Calculated properties

* tetradymite (Bi2Te2S) [R-3m, #166], sheared by +2.25% between the [1-100] and [0001] axes: BEEF-vdW elastic strain energy 0.388 meV/atom, shearing stress (τ) 0.152 GPa